Formula, Case, Method, Remark, Energy as two hydroxyls less that as the whole molecule [eV]
"absorbed moisture (a single H2O, molecular or as two -OH groups) in low-density amorphous InGaZnO4 at 5.53 g/cc", "at a site beside a void where it rests at charge 0 as two hydroxyls, with O bonded to In at 2.14 Å, In at 2.21 Å, In at 2.26 Å, and O bonded to In at 2.14 Å, In at 2.20 Å", HISS, "a learned potential made the glass; not checked against measurements, and a related check on crystals missed; one site in one model; includes a lasting rearrangement of the glass", -0.63